Relaxed structures from a DFT study of N on C's site near the interface of SiO2 on the polar faces of 4H-SiC

They can include metastable forms and reference structures, such as a clean host or a free molecule. Learned potentials proposed many of the starting structures, and made any amorphous part.

A periodic cell (C181H16NO126Si240, charge +1), relaxed in HSE06:
564
Lattice="10.6704 11.089 0 -11.524 11.089 0 -0.8096 0.6209 25.9901" pbc="T T T"
C 4.057 4.633 0.514
C 3.631 15.722 0.515
C 3.166 7.625 0.639
C 2.739 18.714 0.639
C 0.968 5.301 0.735
C -4.944 6.863 0.716
C 6.153 6.863 0.715
C -2.826 9.032 0.714
C 8.271 9.032 0.714
C -3.562 12.136 0.746
C 7.535 12.136 0.745
C -6.589 12.722 0.661
C 4.508 12.722 0.66
C 0.541 16.39 0.736
C 1.886 2.381 0.775
C -1.084 3.052 0.803
C -1.914 6.068 0.817
C 0.181 8.29 0.818
C -5.793 9.817 0.794
C 5.304 9.817 0.794
C -8.78 10.561 0.774
C 2.317 10.562 0.774
C -0.674 11.203 0.782
C 10.423 11.204 0.779
C 1.459 13.47 0.776
C -1.511 14.141 0.806
C -4.493 14.98 0.792
C 6.604 14.98 0.792
C -2.341 17.157 0.818
C -0.246 19.38 0.818
Si 2.75 5.852 1.18
Si -7.897 13.986 1.244
Si 3.2 13.987 1.244
Si 2.323 16.941 1.181
Si -6.224 8.086 1.342
Si 4.874 8.086 1.341
Si -4.065 10.327 1.283
Si 7.033 10.328 1.282
Si -5.79 16.218 1.302
Si 5.307 16.219 1.303
Si 0.606 3.58 1.397
Si -2.361 4.32 1.401
Si -0.227 6.585 1.447
Si -3.246 7.322 1.358
Si 1.893 8.819 1.355
Si -1.118 9.501 1.388
Si -7.064 11.044 1.373
Si 4.033 11.044 1.372
Si -10.066 11.751 1.393
Si 1.031 11.751 1.394
Si -4.928 13.265 1.363
Si 6.169 13.265 1.363
Si 0.179 14.669 1.399
Si -2.788 15.409 1.402
Si -0.654 17.674 1.448
Si -3.672 18.411 1.358
Si 1.467 19.909 1.355
Si -1.544 20.59 1.387
Si -1.892 12.455 1.512
Si 9.205 12.455 1.51
C 2.75 5.843 3.133
C 2.323 16.932 3.133
C -3.223 7.32 3.241
C -6.221 8.073 3.226
C 4.876 8.073 3.226
C 1.904 8.806 3.243
C -4.064 10.313 3.201
C 7.033 10.313 3.201
C -4.931 13.241 3.248
C 6.166 13.241 3.248
C -7.904 13.987 3.171
C 3.193 13.987 3.172
C -5.798 16.201 3.204
C 5.299 16.201 3.204
C -3.65 18.409 3.242
C 1.477 19.895 3.242
C 0.618 3.609 3.275
C -2.363 4.358 3.273
C -0.222 6.572 3.3
C -1.099 9.522 3.27
C -7.063 11.036 3.251
C 4.034 11.037 3.252
C -10.056 11.757 3.272
C 1.041 11.757 3.273
C -1.923 12.477 3.346
C 9.174 12.477 3.344
C 0.192 14.698 3.276
C -2.79 15.447 3.274
C -0.649 17.661 3.3
C -1.526 20.611 3.269
Si 2.341 4.126 3.826
Si 4.447 6.342 3.828
Si -4.507 8.572 3.84
Si 6.59 8.572 3.839
Si -6.216 14.477 3.848
Si 4.881 14.477 3.848
Si 1.914 15.215 3.827
Si 4.02 17.431 3.828
Si 0.21 1.896 3.928
Si -0.653 4.844 3.898
Si -3.661 5.595 3.858
Si 1.496 7.072 3.856
Si -1.518 7.804 3.893
Si -7.492 9.308 3.871
Si 3.605 9.307 3.87
Si 0.617 10.026 3.886
Si -2.373 10.751 3.905
Si 8.724 10.751 3.905
Si -5.354 11.518 3.868
Si 5.743 11.518 3.867
Si -8.34 12.268 3.862
Si 2.757 12.269 3.862
Si -0.217 12.985 3.929
Si -3.227 13.723 3.897
Si 7.87 13.723 3.896
Si -1.08 15.934 3.898
Si -4.088 16.684 3.859
Si 1.07 18.161 3.856
Si -1.944 18.894 3.893
Si 0.19 21.115 3.886
C 2.343 4.126 5.738
C 4.452 6.345 5.733
C -4.509 8.566 5.74
C 6.589 8.566 5.74
C -6.212 14.471 5.749
C 4.885 14.47 5.75
C 1.917 15.215 5.739
C 4.025 17.433 5.732
C 0.2 1.897 5.801
C -0.655 4.85 5.776
C -3.657 5.596 5.75
C 1.493 7.074 5.753
C -1.514 7.808 5.775
C -7.491 9.305 5.765
C 3.606 9.305 5.766
C 0.62 10.03 5.781
C -2.375 10.755 5.786
C 8.722 10.755 5.786
C -5.355 11.506 5.76
C 5.742 11.506 5.76
C -8.341 12.263 5.765
C 2.757 12.262 5.766
C -0.226 12.986 5.803
C -3.228 13.722 5.777
C 7.869 13.721 5.777
C -1.082 15.939 5.777
C -4.083 16.686 5.751
C 1.066 18.162 5.752
C -1.941 18.897 5.776
C 0.193 21.119 5.78
Si 0.64 3.629 6.381
Si -2.371 4.362 6.373
Si 2.762 5.844 6.382
Si -0.217 6.579 6.371
Si -3.235 7.328 6.362
Si -6.214 8.068 6.371
Si 4.884 8.067 6.37
Si 1.907 8.798 6.389
Si -1.088 9.531 6.4
Si -4.084 10.278 6.397
Si 7.014 10.277 6.396
Si -7.061 11.027 6.392
Si 4.037 11.027 6.388
Si -10.042 11.757 6.405
Si 1.055 11.757 6.404
Si -1.947 12.484 6.387
Si 9.152 12.485 6.386
Si -4.94 13.227 6.379
Si 6.158 13.227 6.377
Si -7.911 13.982 6.388
Si 3.186 13.983 6.387
Si 0.213 14.718 6.381
Si -2.797 15.451 6.374
Si -5.795 16.2 6.361
Si 5.301 16.202 6.36
Si 2.336 16.934 6.383
Si -0.643 17.668 6.371
Si -3.66 18.417 6.362
Si 1.48 19.887 6.391
Si -1.514 20.62 6.4
C -0.211 6.583 8.248
C -3.236 7.334 8.239
C -5.798 16.203 8.245
C 5.299 16.202 8.245
C -0.638 17.672 8.248
C -3.662 18.424 8.24
C 0.646 3.629 8.26
C -2.366 4.359 8.253
C 2.76 5.843 8.282
C -6.211 8.066 8.267
C 4.887 8.067 8.27
C -9.19 8.798 8.282
C 1.908 8.799 8.285
C -1.086 9.536 8.285
C -4.083 10.282 8.29
C 7.013 10.281 8.293
C -7.063 11.022 8.289
C 4.035 11.023 8.291
C -10.044 11.76 8.295
C 1.054 11.759 8.298
C -1.947 12.481 8.26
C 9.15 12.481 8.26
C -4.943 13.217 8.262
C 6.154 13.216 8.265
C -7.91 13.976 8.287
C 3.188 13.975 8.29
C 0.219 14.719 8.26
C -2.793 15.448 8.253
C 2.333 16.932 8.283
C -1.513 20.626 8.286
Si -1.055 3.107 8.847
Si -1.935 6.117 8.823
Si -1.484 14.196 8.848
Si -4.532 14.947 8.835
Si 6.565 14.95 8.833
Si -2.36 17.205 8.824
Si 1.053 5.346 8.909
Si -4.934 6.834 8.887
Si -7.908 7.567 8.916
Si 3.189 7.564 8.912
Si 0.197 8.301 8.899
Si -2.802 9.047 8.902
Si -5.789 9.785 8.922
Si 5.308 9.786 8.916
Si -8.764 10.524 8.916
Si 2.334 10.524 8.91
Si -11.76 11.267 8.907
Si -0.666 11.267 8.905
Si -3.65 12.008 8.916
Si 7.45 12.009 8.913
Si -6.641 12.741 8.94
Si 4.457 12.742 8.933
Si -9.613 13.491 8.924
Si 1.483 13.493 8.921
Si -7.49 15.697 8.916
Si 3.608 15.7 8.916
Si 0.626 16.437 8.91
Si -5.358 17.92 8.886
Si -0.228 19.391 8.901
Si -3.226 20.135 8.902
C -1.043 3.094 10.708
C -1.934 6.121 10.672
C -1.469 14.182 10.709
C -4.54 14.938 10.685
C 6.555 14.937 10.685
C -2.362 17.211 10.672
C 1.053 5.343 10.819
C -4.932 6.83 10.784
C -7.904 7.567 10.822
C 3.194 7.568 10.82
C 0.197 8.297 10.791
C -2.801 9.045 10.796
C -5.787 9.785 10.826
C 5.306 9.789 10.84
C -8.769 10.524 10.804
C 2.335 10.526 10.814
C -11.765 11.275 10.799
C -0.666 11.274 10.798
C -3.643 12.013 10.827
C 7.452 12.013 10.826
C -9.615 13.499 10.83
C 1.482 13.5 10.829
C -7.485 15.698 10.823
C 3.612 15.697 10.824
C 0.626 16.432 10.819
C -5.358 17.922 10.785
C -0.234 19.385 10.792
C -3.231 20.136 10.799
C -6.643 12.74 10.87
C 4.454 12.737 10.882
Si -2.363 4.355 11.088
Si -2.791 15.444 11.09
Si -5.325 5.095 11.386
Si 2.764 5.84 11.449
Si -0.257 6.56 11.392
Si -3.216 7.3 11.384
Si -9.201 8.8 11.418
Si 1.898 8.794 11.408
Si -1.086 9.542 11.39
Si -4.078 10.281 11.438
Si 7.026 10.284 11.433
Si 4.024 11.003 11.436
Si -10.05 11.765 11.406
Si 1.041 11.768 11.395
Si 6.186 13.258 11.443
Si -5.752 16.181 11.385
Si -0.685 17.652 11.395
Si -3.641 18.388 11.385
Si -1.51 20.633 11.392
Si -1.506 1.427 11.451
Si 0.605 3.621 11.454
Si -6.197 8.062 11.463
Si 4.9 8.055 11.454
Si -7.075 10.999 11.48
Si -1.936 12.516 11.452
Si -4.918 13.255 11.45
Si -7.922 13.989 11.5
Si 3.17 13.995 11.493
Si 0.175 14.714 11.453
Si 2.337 16.933 11.452
C -2.362 4.334 12.812
C -2.783 15.426 12.813
C -5.28 5.079 13.265
C -0.284 6.534 13.292
C -3.197 7.267 13.279
C -9.222 8.794 13.292
C 1.889 8.812 13.286
C -1.081 9.556 13.258
C -4.076 10.281 13.326
C 6.996 10.283 13.326
C -10.049 11.766 13.262
C 1.069 11.754 13.252
C -5.706 16.177 13.264
C -0.713 17.62 13.295
C -3.625 18.358 13.28
C -1.517 20.648 13.261
C -1.517 1.452 13.429
C 0.563 3.626 13.406
C 2.785 5.862 13.355
C -6.179 8.055 13.403
C 4.918 8.074 13.403
C -7.078 10.98 13.403
N 4.021 10.99 13.381
C -1.929 12.538 13.432
C -4.9 13.27 13.382
C 6.181 13.26 13.378
C 0.14 14.713 13.405
C 2.36 16.94 13.356
C -7.942 14.012 13.463
C 3.167 13.99 13.46
Si -0.903 4.79 13.84
Si -3.459 5.437 13.789
Si -1.505 7.812 13.842
Si -1.331 15.882 13.843
Si -3.884 16.523 13.79
Si -1.928 18.903 13.843
Si -2.736 2.881 13.876
Si -6.542 6.3 13.92
Si 4.553 6.297 13.919
Si 1.42 7.068 13.89
Si -10.482 10.047 13.882
Si 0.607 10.041 13.879
Si -2.369 10.773 13.928
Si 8.728 10.779 13.929
Si 2.725 12.237 13.945
Si -3.165 13.97 13.874
Si 0.994 18.158 13.894
Si 0.227 1.872 13.992
Si 2.245 4.195 14.04
Si -4.434 8.527 13.957
Si 6.67 8.521 13.963
Si -7.544 9.215 14.034
Si 3.546 9.178 14.036
Si -5.355 11.52 13.966
Si 5.757 11.528 13.961
Si -8.364 12.235 13.962
Si -0.191 12.964 13.989
Si -6.175 14.507 13.96
Si 4.924 14.511 13.963
Si 1.814 15.285 14.045
C -2.379 4.406 15.13
C -2.802 15.496 15.131
H 1.262 7.168 15.334
H 0.835 18.223 15.341
O -6.303 6.158 15.545
O 4.799 6.177 15.544
O -1.556 7.942 15.47
O -10.437 10.215 15.525
O 0.661 10.202 15.521
O -1.987 19.035 15.472
O 0.425 1.658 15.65
O -4.103 8.559 15.585
O 6.99 8.563 15.588
O -7.775 8.935 15.648
O 3.338 8.974 15.646
O -2.357 10.508 15.556
O 8.719 10.514 15.555
O -5.458 11.533 15.579
O 5.531 11.518 15.552
O 2.568 12.024 15.554
O -8.577 12.114 15.59
O 0.056 12.75 15.642
O -6.012 14.732 15.586
O 5.082 14.716 15.59
O 1.982 4.494 15.651
O 1.563 15.566 15.658
Si -2.61 8.999 16.123
Si -3.036 20.091 16.127
H -2.395 4.445 16.215
Si -10.001 11.63 16.219
Si 1.12 11.609 16.21
H -2.819 15.537 16.216
Si -6.339 16.015 16.516
Si 4.753 16.004 16.519
H -0.717 1.769 17.075
Si 2.392 5.143 17.086
O 2.435 6.762 17.057
Si -8.024 8.246 17.112
Si 3.071 8.25 17.111
Si -5.301 11.836 17.144
Si 5.751 11.829 17.128
H -1.107 12.888 17.102
Si 1.967 16.224 17.095
O 2.015 17.837 17.081
O 6.996 12.838 17.284
O -4.067 12.859 17.319
O -7.651 15.678 17.391
O 3.445 15.654 17.396
O -5.258 16.378 17.649
O -4.836 5.28 17.651
O -2.347 8.939 17.688
O -6.634 12.55 17.738
O 4.43 12.547 17.734
O -2.773 20.035 17.691
O -6.568 8.189 17.794
O 4.526 8.181 17.785
O 6.038 10.394 17.823
O -9.884 11.489 17.817
O 1.246 11.491 17.806
O -1.113 1.534 17.922
O -5.029 10.403 17.857
O -1.501 12.638 17.944
O -9.025 9.096 18.057
O 2.074 9.101 18.051
O 1.504 4.607 18.323
O 1.074 15.679 18.325
Si -2.915 13.245 18.383
Si 8.147 13.23 18.361
O -2.422 3.764 18.487
O -2.812 14.867 18.502
Si -5.525 9.072 18.64
Si 5.57 9.065 18.629
O -2.169 6.467 18.687
O -2.581 17.564 18.701
Si -2.713 7.977 18.929
Si -9.627 10.316 18.936
Si 1.476 10.32 18.938
Si -3.137 19.07 18.932
O -4.322 8.074 19.043
O -4.749 19.162 19.026
Si -6.977 13.308 19.132
Si 4.11 13.306 19.138
Si -5.23 5.033 19.247
O -8.536 13.706 19.249
Si -5.651 16.128 19.244
O 2.553 13.697 19.275
O -6.045 14.576 19.396
O 5.05 14.567 19.395
Si -2.418 5.059 19.465
Si -2.833 16.158 19.482
Si 1.883 3.715 19.64
O 0.065 10.027 19.646
H -6.282 5.926 19.721
Si 1.45 14.804 19.653
H -6.701 17.025 19.718
O -0.365 21.099 19.653
O -3.347 12.546 19.775
O 7.719 12.532 19.757
O -6.239 9.565 19.985
O 4.862 9.561 19.975
O -3.886 5.22 20.127
O -4.308 16.318 20.126
O 0.53 3.003 20.168
O -8.593 10.658 20.154
O 2.511 10.652 20.155
O 0.097 14.097 20.185
O -2.036 8.575 20.251
O 4.527 12.249 20.274
O -6.578 12.259 20.281
O -2.481 19.673 20.261
O -1.314 4.839 20.612
O -1.745 15.934 20.645
Si -7.046 10.771 20.668
Si 4.059 10.764 20.667
Si -1.006 9.68 20.809
Si -1.439 20.772 20.813
O 2.434 4.653 20.869
O 2.003 15.749 20.874
Si -0.517 3.589 21.269
O -1.858 10.963 21.302
O 9.233 10.971 21.292
Si -2.851 12.245 21.277
Si 8.233 12.247 21.259
Si -0.944 14.683 21.293
O -1.564 2.453 21.704
O -1.979 13.538 21.734
O 1.057 6.69 21.763
O 0.626 17.785 21.768
O -0.231 9.007 22.061
O -0.673 20.1 22.072
Si 1.652 5.236 22.172
O -6.582 10.686 22.217
O 4.521 10.678 22.214
O -4.176 12.022 22.201
O 6.915 12.026 22.194
Si 1.226 16.334 22.178
O 0.406 4.209 22.468
O -0.014 15.303 22.486
Si 0.201 7.631 22.763
Si -0.233 18.724 22.768
Si -5.474 11.528 23.064
Si 5.624 11.529 23.063
O -1.119 6.79 23.224
O -1.55 17.879 23.227
O 2.528 5.478 23.511
O 2.107 16.58 23.512
O -6.298 12.657 23.843
O 4.793 12.655 23.838
O 1.151 7.919 24.047
O -2.266 4.464 24.13
O -2.693 15.552 24.131
O 0.719 19.011 24.051
O -7.395 14.79 24.248
O 3.697 14.79 24.245
O -1.346 2.033 24.333
O -6.024 5.997 24.328
O -7.165 8.188 24.289
O -4.423 8.248 24.307
O 3.934 8.193 24.288
O -4.931 10.652 24.296
O 6.169 10.656 24.294
O -1.768 13.124 24.341
O -6.456 17.088 24.325
O -4.85 19.339 24.306
O -8.719 10.119 24.354
O 2.377 10.12 24.353
O -2.387 10.38 24.361
O -11.098 11.257 24.354
O -0.002 11.253 24.356
O -8.894 12.675 24.387
O 2.2 12.675 24.387
O -2.812 21.468 24.36
Si -1.504 5.879 24.494
Si -1.933 16.966 24.496
Si -7.847 16.261 24.616
Si 3.252 16.263 24.618
Si -5.783 7.517 24.839
Si 5.314 7.518 24.838
Si -8.66 8.566 24.78
Si 2.438 8.567 24.779
Si -3.785 9.677 24.85
Si 7.314 9.677 24.849
Si -7.44 13.292 24.765
Si 3.655 13.292 24.763
Si -9.598 11.327 24.922
Si 1.497 11.327 24.923
Si -1.467 11.632 24.91
Si 9.631 11.633 24.906
Si -2.301 3.124 25.069
Si -2.728 14.213 25.073
O -0.098 5.667 25.315
O -0.526 16.755 25.316
O -2.539 6.768 25.376
O -4.077 13.233 25.362
O 7.019 13.235 25.361
O -2.968 17.855 25.378
H 0.994 3.01 25.671
H -0.648 8.866 25.714
H -6.632 10.449 25.692
H 4.465 10.45 25.692
H 0.566 14.099 25.672
H -5.272 15.587 25.688
H 5.824 15.588 25.688
H -1.075 19.955 25.714
